| Compound | Symmetry | System | Method | Result |
|---|---|---|---|---|
| Cu3CoAlTa | R3m | - | r²SCAN | electronic density of states near the Fermi level (within about 0.4 eV) 0.454 states/eV per atom |
| Pd3Se8 | R-3 | - | r2SCAN+rVV10 | electronic density of states near the Fermi level (within about 0.4 eV) 0.552 states/eV per atom |
| wolframite-type scandium niobate | - | yttrium-on-scandium substitution, 1 in 4 | PET-OMat-S (machine-learned potential) | substitutional energy -0.3 eV |
| Al3CuRu2 | P4/mmm | - | PBEsol | volume 13 Å^3/atom |
| AuSb | Fm-3m | (110) facet, 4.0 Å film | r²SCAN | work function Φ 4.4 eV |
| MoTiSe3Te | P3m1 | - | HSE06+D3(BJ) | electronic density of states near the Fermi level (within about 0.4 eV) 0.226 states/eV per atom |
| PVS4 | C2/m | nanosheet, 1 layer | rVV10 | average nearest-neighbor distance ⟨d_NN⟩ 2.137 angstrom; vertical height h between the lowest and highest atoms 3.779 angstrom; cell parameter a 6.824 angstrom; unit cell dimension b 11.33 angstrom |
| nickel pyrovanadate | C2/m | chlorine-on-oxygen substitution (2-fold site), 1 in 21 | PBEsol | calculated widest gap in the density of states around E_F 0.451 eV |